Computed values

formula  symmetry  case  method  remark  result
Ge1 La2 Ni4 P3  No. 35  $\mathrm{As_{P}}$ (site 3 of 3), 1 out of 9  PBEsol+DMFT  -  highest long-lived on-site d-electron moment in the paramagnetic (PM) phase 0.041 Bohr magnetons; largest instantaneous d-electron local moment 0.988 Bohr magnetons
Y-Pd-Ga compound Y$_{2}$PdGa$_{2}$  No. 12  (010) slab, film 4.3 angstroms in thickness  DFT (r2SCAN)  -  surface formation energy 1.43 J m-2
Mo2 Se5 Te1 V1  No. 8  nanosheet, 1 layer thick  r2SCAN+D3(BJ)  -  highest spin magnetic moment among all atomic sites 0.933 Bohr magnetons
ordered Sn$_{0.5}$Ge$_{0.5}$SSe  No. 8  nanosheet, 2L  r2SCAN+D3(BJ)  doubtful  effective mass of electrons 0.37 m₀
Mg4Zr5  I4/mmm  -  DFT (LDA)  -  density of states N(E) averaged over approximately E$_{F}$ ± 0.2 eV 1.080 states/eV per atom
ordered In$_{0.2}$Ga$_{0.8}$P(11$\bar{2}$0) surface  No. 160  film 3.9 angstroms in thickness  PET-OMat-S (machine-learned potential)  -  surface formation energy 0.53 J m-2
Se2 Te1 Zn3(10$\bar{1}$0) surface  No. 186  film 3.5 angstroms in thickness  DFT (r2SCAN)  -  avg. NN distance r$_{NN}$ 2.408 Å; film thickness measured between the outermost atomic centers 2.279 Å; minimum distance between any two atoms 2.370 Å
zirconium cobalt germanide (Zr$_{4}$Co$_{7}$Ge$_{6}$)  No. 229  neutral $\mathrm{Co_{Zr}}$, 34-atom host supercell, chemical potentials taken from the elemental phases  DFT (r2SCAN)  -  formation energy E$_{f}$ 3.12 eV